- tetragonal perovskite PbTiO$_{3}$, arsenic on the oxygen site (AsO) (1-fold site), sublattice concentration 1/18: MACE-MPA-0 (machine-learned potential) substitution energy 5.7 eV